Simulation summary

With DFT-HSE06, we obtain for an interstitial iron atom paired with an interstitial hydrogen atom in diamond cubic Si (Fd-3m) (charge +1, spin 1, about Cs symmetry, nucleus: Si with 4 Si at 2.35 to 2.38 Å and 1 Fe at 2.83 Å, 2.83 Å from the atom with the most spin, mean of 2 alike) a Voronoi spin population of the atom of -0.014 electrons, a PAW-sphere s spin population of the atom of 0.002 electrons, a p contribution to the site's PAW-sphere spin magnetisation of -0.005 electrons and an integrated d spin density inside the atomic PAW sphere of 0.002 electrons.